According to r2SCAN, BiSb₃S₃Te₃ (No. 44) (P = 6 GPa) has a density of states within about 0.2 eV of the Fermi energy of 0.450 states/eV per atom. At the r2SCAN level, GaPdZr (No. 194) shows a density of states within about 0.2 eV of the Fermi energy of 0.509 states/eV per atom. According to GFN1-xTB (tight binding), PbSi₈C (No. 160) has a density of states within about 0.2 eV of the Fermi energy of 0.371 states/eV per atom. At the SOGGA level, TiHf₂Te₆ (No. 12) ((100) plane strained biaxially by +2%, remaining dimensions unchanged) shows a density of states within about 0.2 eV of the Fermi energy of 0.343 states/eV per atom. At the MGGAC level, rhombohedral Bi (ε = +1.5% along [112̄0], all other strain components zero) (remark: doubtful: the k-mesh, or the interpolation on it, may be too coarse) shows a density of states within about 0.2 eV of the Fermi energy of 0.055 states/eV per atom. At the TM level, Pt₄Fe₂MoCu (No. 123) ((001) plane strained biaxially by +1.5%, remaining dimensions unchanged) shows a density of states within about 0.2 eV of the Fermi energy of 0.613 states/eV per atom, a spin polarisation in the vicinity of the Fermi level of -17.70 % and a largest single-site spin moment (m_max) of 3.042 μ_B. At the HSE12s+SOC level, InZr₄Li (No. 65) shows a density of states within about 0.2 eV of the Fermi energy of 0.715 states/eV per atom. According to r2SCAN, Co6InSb (P4/mmm) (remark: doubtful) has a density of states within about 0.2 eV of the Fermi energy of 0.653 states/eV per atom and a spin polarisation in the vicinity of the Fermi level of -47.92 %. According to WC, Zn₂CaSi₂ (No. 139) has a density of states within about 0.2 eV of the Fermi energy of 0.204 states/eV per atom. At the HSE06 level, CoCuLaP₂ (No. 119) shows a density of states within about 0.2 eV of the Fermi energy of 0.251 states/eV per atom. According to TM, Sc3HfN4 (Cmmm) (-3% uniaxial strain along [001]) has a density of states within about 0.2 eV of the Fermi energy of 0.139 states/eV per atom. At the PBEsol level, MnCo2Sn (Fm-3m) (+1% uniaxial strain along [110]) shows a density of states within about 0.2 eV of the Fermi energy of 0.330 states/eV per atom, an average vF of 5.322 10⁵ m/s, a spin polarisation in the vicinity of the Fermi level of 80.83 %, a largest single-site spin moment (m_max) of 3.136 μ_B, an E_MAE (easy axis > 0) of 0.004 meV per atom and a MCA energy density (+ easy axis, − easy plane) of 0.052 MJ/m³. Measurements on unstrained MnCo2Sn (L2_1, Fm-3m) find an ordered moment of 3.6 μB (for Mn). According to SCAN, SnLa₃N₂ (No. 139) (with the lattice vectors of La₃SnO₂) has a density of states within about 0.2 eV of the Fermi energy of 0.514 states/eV per atom. At the r2SCAN+rVV10 level, PtNbS₂Se₂ (No. 160) (P = 3 GPa) shows a density of states within about 0.2 eV of the Fermi energy of 0.481 states/eV per atom. At the r2SCAN level, MnP-type MoAs (No. 62) shows a density of states within about 0.2 eV of the Fermi energy of 0.540 states/eV per atom. At the rev-vdW-DF2 level, NbPt2SSe5 (Cm) shows a density of states within about 0.2 eV of the Fermi energy of 0.477 states/eV per atom. According to LAK, Ni₃Nb (No. 194) has a density of states within about 0.2 eV of the Fermi energy of 0.533 states/eV per atom. At the r2SCAN level, Ir₂Ta (No. 65) (uniaxially strained by -4.5% along [100]) shows a density of states within about 0.2 eV of the Fermi energy of 0.445 states/eV per atom, a total energy per atom referenced to zero strain of 32.94 meV per atom and an applied uniaxial stress (σ > 0 for tension) of -14.70 GPa. According to LDA, Ni4Co2AuIn3 (Pm) (+1.5% biaxial strain in the (001) plane) has a density of states within about 0.2 eV of the Fermi energy of 1.213 states/eV per atom, a spin polarisation in the vicinity of the Fermi level of -53.94 % and a largest single-site spin moment (m_max) of 1.671 μ_B. At the optB88-vdW level, GaInSe₃ (No. 160) shows a density of states within about 0.2 eV of the Fermi energy of 0.227 states/eV per atom. At the HSE06 level, VCo₂Si₂ (No. 139) (with the lattice vectors of Co₂ZrSi₂) shows a density of states within about 0.2 eV of the Fermi energy of 0.205 states/eV per atom, a spin polarisation in the vicinity of the Fermi level of -69.28 %, a Voigt–Reuss–Hill shear modulus of 62.21 GPa, an aggregate Young's modulus Y (VRH) of 161.5 GPa, a C11 of 197.3 GPa and a C12 of 64.31 GPa. According to LDA, SnNiMn (No. 194) has a density of states within about 0.2 eV of the Fermi energy of 0.764 states/eV per atom, a spin polarisation in the vicinity of the Fermi level of -31.16 %, a largest single-site spin moment (m_max) of 2.762 μ_B, an E_MAE (easy axis > 0) of 0.072 meV per atom, a MCA energy density (+ easy axis, − easy plane) of 0.842 MJ/m³ and an orbital moment of the most magnetic element of 0.015 μ_B. At the PBEsol level, AlNi₃Mn₄ (No. 71) (remark: doubtful) shows a density of states within about 0.2 eV of the Fermi energy of 0.847 states/eV per atom, a spin polarisation in the vicinity of the Fermi level of -2.36 % and a largest single-site spin moment (m_max) of 2.177 μ_B. At the BEEF-vdW level, Pb3Ni2O5 (Cmmm) shows a density of states within about 0.2 eV of the Fermi energy of 0.505 states/eV per atom and a largest single-site spin moment (m_max) of 0.217 μ_B. At the PBEsol level, LiPd₂Mn (No. 225) (with the lattice vectors of MnPd₂Ga) shows a density of states within about 0.2 eV of the Fermi energy of 0.290 states/eV per atom, an average vF of 6.738 10⁵ m/s, a spin polarisation in the vicinity of the Fermi level of -6.13 % and a largest single-site spin moment (m_max) of 3.772 μ_B. According to r2SCAN, SrLi2Pt (Cmcm) has a density of states within about 0.2 eV of the Fermi energy of 0.278 states/eV per atom, a Voigt–Reuss–Hill shear modulus of 16.78 GPa, an aggregate Young's modulus Y (VRH) of 43.17 GPa, a Poisson's ratio (Voigt–Reuss–Hill average) of 0.286, a longitudinal wave velocity of the polycrystalline aggregate of 3.210 km s⁻¹ and a vt (polycrystal) of 1.757 km s⁻¹. At the r2SCAN+SOC level, Hg₂PdTi (No. 123) (remark: not the ground state) shows a density of states within about 0.2 eV of the Fermi energy of 0.807 states/eV per atom, a largest single-site spin moment (m_max) of 1.328 μ_B and a largest orbital moment magnitude on any atom of 0.016 μ_B. According to LDA, RbTiBr3 (P63/mmc) (-2.4% biaxial strain in the (11-20) plane) has a density of states within about 0.2 eV of the Fermi energy of 0.488 states/eV per atom and a largest single-site spin moment (m_max) of 0.989 μ_B. At the LDA level, HfZrAg8 (C2/m) shows a density of states within about 0.2 eV of the Fermi energy of 0.426 states/eV per atom. According to SCAN+rVV10, Sc5BiTe4 (Immm) has a density of states within about 0.2 eV of the Fermi energy of 0.646 states/eV per atom. At the r2SCAN level, rutile-type TaO₂ shows a density of states within about 0.2 eV of the Fermi energy of 0.377 states/eV per atom. According to LDA, Ti2ZrSe5Te (P3m1) (+3% biaxial strain in the (0001) plane) (remark: doubtful: the average over energy may be far from the value at the Fermi level itself, and can even change the other way) has a density of states within about 0.2 eV of the Fermi energy of 0.305 states/eV per atom.